Calculated properties

Calculations on S on O's site next to a vacancy of O in wurtzite ZnO (P63mc) (net spin 0 μB at charge +2 and 1 μB at charge +1, in a metastable form at charge +1) with HSE06 (remark: one charge is never the lowest (negative U); such values missed their lab check) yield a Franck–Condon relaxation energy in charge state +2 after a vertical transition from charge state +1 of 1.26 eV, a Huang–Rhys factor for lattice relaxation after the charge-state change +1 → +2, evaluated in charge state +2 of 80, an energy of the effective phonon mode at charge +2, 1D configuration coordinate for the +2/+1 transition of 14 meV, an energy of the effective phonon mode at charge +1, 1D configuration coordinate for the +2/+1 transition of 15 meV and a 0 K emission peak width (FWHM) for capture of a VBM hole by the +1 charge state of 0.40 eV.